Computed values

Experimentally, BP (F-43m) has a = 4.538 Å (sphalerite, 298 K, low-temperature form) and a density of 2.97 g/cm³ (cubic, theoretical density). At the GGA-PBEsol level, zincblende BP [F-43m, No. 216] shows a length of lattice vector a of 4.523 Å, a ρ of 3.000 g/cm^3, an average distance from each atom to its closest neighbor of 1.958 Å and a separation of the closest pair of atoms of 1.958 Å.

At the GGA-PBEsol level, ordered Ga0.5Al0.5N [R3m, No. 160] shows a length of lattice vector a of 3.139 Å, a lattice constant c of 15.37 Å, a ρ of 4.738 g/cm^3, an average distance from each atom to its closest neighbor of 1.905 Å and a mean Ga–neighbor distance (4 nearest neighbors) of 1.941 Å.

According to PBE+D3(BJ), La2C2IBr [Cm] has a length of lattice vector a of 7.484 Å, a lattice parameter b of 4.082 Å, a lattice constant c of 10.35 Å, a ρ of 5.356 g/cm^3, an average distance from each atom to its closest neighbor of 2.320 Å and a ∠(a, c) of the conventional cell of 94.01 °.

At the rVV10 level, a Cl(Se) center (site 1 of 3) in ordered GeS0.25Se0.75 [Pm, No. 6] (16.7% Cl-doped) shows a length of lattice vector a of 4.548 Å, a lattice parameter b of 3.822 Å, a lattice constant c of 11.08 Å, an average nearest-neighbor distance at the 3-coordinate dopant site of 2.942 Å and an atomic volume change ΔΩ/Ω0 of -1.314 %.

According to r²SCAN, Ga substituting for Si in zinc-blende SiGe [F-43m] (1 in 16) has a length of lattice vector a of 5.551 Å, an average nearest-neighbor distance at the 4-coordinate dopant site of 2.426 Å and an atomic volume change ΔΩ/Ω0 of 0.386 %.

According to GGA-PBEsol, a Nb(Zr) center in Pt3 Si4 Zr1 [Pm, No. 6] (biaxially strained by -3% in the ordered crystal's own (001) plane, 1 out of 4) has a length of lattice vector a of 5.517 Å, a lattice parameter b of 3.515 Å, a lattice constant c of 6.386 Å, an average nearest-neighbor distance at the 10-coordinate dopant site of 2.713 Å and an atomic volume change ΔΩ/Ω0 of -0.636 %.

At the GGA-PBE level, Mg6 S3 Se1 Te2 [P31m, No. 157] shows a length of lattice vector a of 7.386 Å, a lattice constant c of 6.896 Å, a ρ of 2.937 g/cm^3, an average distance from each atom to its closest neighbor of 2.537 Å and a separation of the closest pair of atoms of 2.462 Å.

According to GGA-PBEsol, YSc2N3 [P-3m1] has a length of lattice vector a of 3.256 Å, a lattice constant c of 7.974 Å, a ρ of 5.008 g/cm^3, an average distance from each atom to its closest neighbor of 2.287 Å and a separation of the closest pair of atoms of 2.270 Å.

At the GGA-PBE level, Sn substituting for In in Pt2CuIn [P4/mmm] (12.5% Sn) shows a length of lattice vector a of 4.072 Å, a lattice constant c of 3.832 Å, an average nearest-neighbor distance at the 12-coordinate dopant site of 2.822 Å and an atomic volume change ΔΩ/Ω0 of 0.106 %.

According to GGA-PBEsol, Pb3Sn [P63/mmc] has a length of lattice vector a of 6.976 Å, a lattice constant c of 5.501 Å, a ρ of 10.60 g/cm^3, an average distance from each atom to its closest neighbor of 3.393 Å and a separation of the closest pair of atoms of 3.393 Å.

At the LDA level, C2 Nb1 Si1 [P6_3mc, No. 186] shows a length of lattice vector a of 3.162 Å and a lattice constant c of 10.97 Å.

At the r²SCAN level, a P(O) center in rutile RuO2 (1-in-16 replacement) shows a length of lattice vector a of 4.567 Å, a lattice constant c of 3.124 Å, an average nearest-neighbor distance at the 3-coordinate dopant site of 2.137 Å and an atomic volume change ΔΩ/Ω0 of 4.450 %.

According to PBE+D3(BJ), S2 Se2 Sn1 Ti1 [P2/m, No. 10] has a length of lattice vector a of 5.682 Å, a lattice parameter b of 3.577 Å, a lattice constant c of 6.452 Å, a ρ of 4.923 g/cm^3, an average distance from each atom to its closest neighbor of 2.527 Å and a ∠(a, c) of the conventional cell of 91.87 °.

According to GGA-PBE, ordered Ge0.2Si0.8 [Cm, No. 8] has a length of lattice vector a of 12.94 Å, a lattice parameter b of 3.904 Å and a lattice constant c of 9.555 Å.

At the GGA-PBE level, Ag1 Al1 [R-3m, No. 166] shows a length of lattice vector a of 2.964 Å, a lattice constant c of 13.34 Å, a ρ of 6.618 g/cm^3, an average distance from each atom to its closest neighbor of 2.806 Å and a separation of the closest pair of atoms of 2.806 Å.

At the GGA-PBEsol level, Al2 As1 O8 P1 [I-4, No. 82] shows a length of lattice vector a of 7.184 Å and a lattice constant c of 14.99 Å.

According to GGA-PBEsol, Ni1 Pt3 Si4 [Pm, No. 6] has a length of lattice vector a of 5.443 Å, a lattice parameter b of 3.537 Å, a lattice constant c of 5.879 Å, a ρ of 11.10 g/cm^3, an average distance from each atom to its closest neighbor of 2.372 Å and a mean Ni–neighbor distance (10 nearest neighbors) of 2.570 Å.

According to r²SCAN, B substituting for C (site 2 of 3) in Ta4NbC5 [R-3m] (6.67% B) has a length of lattice vector a of 3.164 Å, a lattice constant c of 38.85 Å and an atomic volume change ΔΩ/Ω0 of 0.541 %.

At the GGA-PBEsol level, Ba2 O6 Sn1 Zr1 [Fm-3m, No. 225] shows a length of lattice vector a of 8.301 Å.

According to GGA-PBEsol, Cr2 Mo1 Si6 [C222, No. 21] has a length of lattice vector a of 4.472 Å, a lattice parameter b of 7.702 Å and a lattice constant c of 6.406 Å.

According to PBE+D3(BJ), ordered InTe0.5Se0.5 [P1, No. 1] has a length of lattice vector a of 4.299 Å, a lattice parameter b of 6.424 Å and a lattice constant c of 17.52 Å.

According to GGA-PBE, Hf1 Si8 Ti2 Zr1 [Cm, No. 8] has a length of lattice vector a of 7.236 Å, a lattice parameter b of 7.245 Å and a lattice constant c of 7.314 Å.

According to GGA-PBEsol, a P(O) center (site 2 of 3) in NaH2AlCO5 [Imma, No. 74] (1-in-20 replacement) has a length of lattice vector a of 5.671 Å, a lattice parameter b of 6.911 Å, a lattice constant c of 10.28 Å, a ⟨dNN⟩ at the dopant site of 1.736 Å and an atomic volume change ΔΩ/Ω0 of 3.627 %.

According to GGA-PBEsol, a Ti(Zr) center in Fe1 V3 Zr2 [R-3m, No. 166] (1-in-8 replacement) has a length of lattice vector a of 5.140 Å, a lattice constant c of 11.90 Å, an average nearest-neighbor distance at the 16-coordinate dopant site of 2.964 Å and an atomic volume change ΔΩ/Ω0 of -1.306 %.